Compound, Space group, System, Functional, Remark, Result
monoclinic ordered PtGeTe0.5S0.5, "P2_1, no. 4", at a pressure of 5 GPa, DFT (r2SCAN), -, unit-cell edge length a 6.042 Å; b 6.052 Å; lattice constant c 6.052 Å; ρ 10.44 g/cm^3; average nearest-neighbor distance ⟨dNN⟩ 2.443 Å; minimum distance from Te to its nearest neighbors 2.568 Å
cubic double perovskite Ba2ScTaO6, -, -, DFT (r2SCAN), -, mean atomic volume 14.0 Å³ per atom
cubic VRuAuZn, "F-43m, no. 216", -, hybrid DFT (HSE06), -, lowest zone-center optical phonon frequency (negative if imaginary) 131.9 1/cm
orthorhombic Pd3Zn2Al, "Cmmm, no. 65", -, hybrid DFT (HSE06), without LO-TO splitting, highest-frequency Γ mode without LO–TO splitting 292 1/cm
NbNi2, Immm, +1.2% biaxial strain in the (001) plane, DFT (r2SCAN), without LO-TO splitting, highest-frequency Γ mode without LO–TO splitting 236 1/cm
tetragonal AgInSnO4, "I-4, no. 82", -, SevenNet-0 (machine-learned potential), -, lowest zone-center optical phonon frequency (negative if imaginary) 43.63 1/cm
tetragonal MgSc2Pd3, "P4/mmm, no. 123", -, DFT (PBEsol), -, formation enthalpy -0.84 eV/atom
cubic SiF4, "I-43m, no. 217", -, DFT (LDA), -, lowest zone-center optical phonon frequency (negative if imaginary) 201.2 1/cm
TiCu3In2, P4/mmm, -, HSE12s, -, net magnetic moment μ 0.17 Bohr magnetons per atom
tetragonal ordered Hf0.5Zr0.5GeO4, "I-4m2, no. 119", -3% (100) biaxial strain, DFT (PBEsol), -, ΔE vs. the undeformed cell 34.22 meV per atom; average in-plane stress (tensile positive) -16.48 GPa
In4P3Sb, Amm2, -, DFT (PBEsol), -, formation enthalpy -0.13 eV/atom
Ti2SSe3, Pm, -3% uniaxial strain along [100], rVV10, -, mean atomic volume 21.3 Å³ per atom